{"formula": "orthorhombic intermetallic Zr5In3", "sg": "Fmmm, #69", "xc": "PET-OMAD-S (machine-learned potential)", "remark": "doubtful: it relaxed to a cell whose proportions differ from the given one's by over 8%; without LO-TO splitting", "maximum zone-center phonon frequency (no LO-TO splitting) [cm^-1]": 190}
{"formula": "La8Al2Ge", "sg": "C2/m", "case": "(001) surface, 20.1 Å film", "xc": "DFT (LDA)", "density of states within about 0.2 eV of the Fermi energy [states/eV per atom]": 1.015}
{"formula": "monoclinic Cu2CdGeS3Te", "sg": "Cm, #8", "case": "substitutional phosphorus on the sulfur site (site 1 of 2), 1 out of 12", "xc": "DFT-PBEsol", "substitution energy E_sub [eV]": 1.08}
{"formula": "AlSiCN", "sg": "P3m1", "case": "(11-20) surface, 10.8 Å film", "xc": "DFT-PBEsol", "calculated VBM–CBM gap [eV]": 1.93}
{"formula": "Sr3Ga2As4", "sg": "C2/m", "case": "Zn substituting for Ga, 1 in 6", "xc": "DFT-HSE06", "density of states within about 0.4 eV of the Fermi energy [states/eV per atom]": 0.176}
{"formula": "monoclinic La6CO5", "sg": "C2/m, #12", "case": "neutral lanthanum vacancy defect (site 2 of 2), supercell size: 36 atoms, reference: pure elements", "xc": "DFT-PBEsol", "ΔE_f [eV]": 2.65}
{"formula": "rhombohedral intermetallic Sc4PtCu2Al", "sg": "R-3m, #166", "xc": "DFT (LDA)", "calculated VBM–CBM gap [eV]": 0.00}
{"formula": "hexagonal calcium platinum phosphide CaPtP(11-20) slab", "sg": "P-6m2, #187", "case": "16.1 Å thick", "xc": "r2SCAN+D3(BJ)+SOC", "remark": "doubtful: it includes the strain energy of another functional's geometry", "surface energy [J m⁻²]": 1.53}
{"formula": "orthorhombic intermetallic YCo2Ga2", "sg": "Cmme, #67", "case": "substitutional zirconium on the yttrium site, 1 out of 6", "xc": "DFT-r2SCAN", "unit-cell parameter a [Å]": 5.723, "lattice parameter b [Å]": 5.732, "c-axis length [Å]": 9.493, "average bond length at the dopant site (16 nearest neighbors) [Å]": 3.079, "lattice volume change on a per-atom basis [%]": -1.309}
{"formula": "rutile vanadium(IV) oxide", "sg": "P42/mnm, #136", "case": "substitutional cobalt on the vanadium site, 12.5% Co substitution", "xc": "DFT-HSE06", "density of states within about 0.4 eV of the Fermi energy [states/eV per atom]": 0.022, "electron spin polarization in an energy window around E_F [%]": 98.40, "net spin magnetisation per cell [μ_B]": 6, "max. atomic spin moment m_s [μ_B]": 0.858}
{"formula": "monoclinic ordered Mg0.25Cd0.25Zn0.5Te0.375Se0.625", "sg": "Pm, #6", "xc": "DFT-HSE06", "D_calc [g/cc]": 4.926, "average nearest-neighbor distance [Å]": 2.564, "unit-cell parameter a [Å]": 7.381, "lattice parameter b [Å]": 4.270, "c-axis length [Å]": 14.26, "lattice angle β of the conventional cell [degrees]": 100.1}
{"formula": "TaRhSi", "sg": "Pnma", "xc": "PET-OMat-S (machine-learned potential)", "formation enthalpy [eV per atom]": -0.83}
{"formula": "monoclinic VMoS2Te2", "sg": "Cm, #8", "xc": "HSE06+D3(BJ)", "max. atomic spin moment m_s [μ_B]": 1.297}
{"formula": "intermetallic TaNbVW", "case": "(110) film, approximately 11 Å thick, with Mo on the outermost Nb sites", "xc": "HSE12s", "vacuum work function [eV]": 4.74}
{"formula": "monoclinic intermetallic PtNiZn3(001) slab", "sg": "C2/c, #15", "case": "4.3 Å thick", "xc": "DFT-PBEsol", "vacuum work function [eV]": 4.69}
{"formula": "rhombohedral YZnPS", "sg": "R-3m, #166", "case": "sheet, 2 ML", "xc": "DFT (LDA)", "CBM effective mass [m_e]": 0.11}